{"compound": "imiterite (Ag2HgS2)", "space_group": "P21/c", "method": "r²SCAN's bands fitted to HSE06's (with spin-orbit coupling)", "HSE06 band gap of the underlying bands, including spin–orbit coupling [eV]": 1.44}